First-principles data

When Ti4Pb3F18 [R-3] is calculated with DFT-r2SCAN (remark: the magnetic order is undecided), the net magnetization is 0.16 μB/atom.
When HfAl2Sr2BaO8 [P-3] is calculated with DFT-HSE06, the mean atomic volume is 14.2 A^3/atom.
We ran DFT-r2SCAN on TiNbSi [P-62m] and found that its mean atomic volume is 16.2 A^3/atom.
We ran DFT-r2SCAN on CeMgN2 [R-3m] and found that its mean atomic volume is 13.6 A^3/atom.